When CoNiRuW (space group Pmmm, #47) is calculated with r2SCAN+rVV10 (remark: doubtful: it includes the strain energy of another functional's geometry), the formation energy is 0.02 eV/atom.

We ran r2SCAN on KMg4P3 (space group P4/mmm, #123) and found that its formation energy is -0.78 eV/atom.

When SSe2Y2 (space group Immm, #71) is calculated with PBEsol, the formation energy is -1.95 eV/atom.

When AlCo2Ta (space group Fm-3m, #225) is calculated with BLYP, the formation energy is -0.47 eV/atom.

When PtRuSc2 (space group P4/mmm, #123) is calculated with AM05, the formation energy is -0.90 eV/atom.

When As3Cu2Mg2PY2 (space group Cm, #8) is calculated with r2SCAN+D3(BJ)-ATM, the formation energy is -1.01 eV/atom.

When CdGeO6Te (space group P312, #149) is calculated with PBEsol, the formation energy is -1.35 eV/atom.

We ran HSE06 on GeNi2Pt2Si (space group P4mm, #99) and found that its formation energy is -0.64 eV/atom.

When Pt3SSeTe4 (space group R3, #146) is calculated with rVV10, the formation energy is -0.34 eV/atom.

When Cu3Ti5 (space group P-4m2, #115) is calculated with vdW-DF (remark: doubtful: it includes the strain energy of another functional's geometry), the formation energy is 0.01 eV/atom.

We ran MACE-MPA-0 (machine-learned potential) on Ni2PdPtSi2 (space group P4mm, #99) and found that its formation energy is -0.64 eV/atom.

We ran r2SCAN on Cr3Ga2Mn (space group P4mm, #99) and found that its formation energy is 0.13 eV/atom.

We ran r2SCAN+SOC on AlIr2Mg2 (space group Immm, #71) and found that its formation energy is -0.55 eV/atom.

When Y2Ga3Al3 (space group Pmmm) is calculated with r2SCAN, the formation energy is -0.49 eV/atom.

We ran PBEsol on N2OZr2 (space group I4/mmm, #139) and found that its formation energy is -2.23 eV/atom.

When Ga2LaPdSi (space group Imm2, #44) is calculated with vdW-DF3-opt2, the formation energy is -0.73 eV/atom.

We ran rVV10 on ReWSe3Te (space group P3m1) and found that its formation energy is -0.14 eV/atom.

We ran rVV10 on Br4Se4TiZr (space group C2, #5) and found that its formation energy is -1.14 eV/atom.

When YSc2InN4 (space group I-4m2) is calculated with PBEsol, the formation energy is -1.42 eV/atom.

When LiNa2S4Ta (space group P-42m, #111) is calculated with r2SCAN, the formation energy is -1.33 eV/atom.

We ran LDA on AgCl5Cs2FTl (space group I4mm, #107) (remark: doubtful: it includes the strain energy of another functional's geometry) and found that its formation energy is -1.56 eV/atom.

When CaIn2Pd4Y (space group P-6m2, #187) is calculated with MACE-MPA-0 (machine-learned potential), the formation energy is -0.75 eV/atom.

When Al4CuInO8 (space group F-43m, #216) is calculated with PBEsol+D3(BJ) (remark: doubtful: it includes the strain energy of another functional's geometry), the formation energy is -2.49 eV/atom.

We ran HSE06 on Al4AsSb3 (space group P3m1) (remark: doubtful: it includes the strain energy of another functional's geometry) and found that its formation energy is -0.33 eV/atom.

When SrPt3Tl2 (space group P6/mmm) is calculated with optB88-vdW, the formation energy is -0.36 eV/atom.

We ran SCAN+rVV10 on iodyl fluoride (space group Cc, #9) and found that its formation energy is -0.88 eV/atom.

We ran TM on AsAu2CuSe4 (space group I-42m, #121) and found that its formation energy is 0.16 eV/atom.

We ran GAM on Cl6MgSrTl2 (space group R-3, #148) and found that its formation energy is -1.69 eV/atom.

When CuSbSn (space group F-43m, #216) is calculated with HSE06 (remark: doubtful: it includes the strain energy of another functional's geometry), the formation energy is 0.06 eV/atom.

When CaKNaSn (space group F-43m, #216) is calculated with r2SCAN, the formation energy is -0.36 eV/atom.

We ran LDA on Al3CuRu2 (space group Cmmm, #65) and found that its formation energy is -0.60 eV/atom.

We ran PBEsol+D3(BJ) on In2Se2S (space group Cm) (remark: doubtful: it includes the strain energy of another functional's geometry) and found that its formation energy is -0.57 eV/atom.